Ti<sub>2</sub>BeB<sub>3</sub> (Imm2) / DFT (r2SCAN) / resistivity at 300 K of a square wire 8 nm wide in r2SCAN: 21.3 μΩ cm
Li<sub>4</sub>Pt (I4/m) / DFT (r2SCAN) / resistivity at 300 K of a square wire 8 nm wide in r2SCAN: 33.4 μΩ cm